First-principles data

When Y₄HfZrN₆ (C2/m) is calculated with WC (remark: doubtful: it includes the strain energy of another functional's geometry), the energy of mixing ΔE_mix (reference states: Y₂HfN₃ and Y₂ZrN₃, both in space group Immm) is -0.482 meV per atom.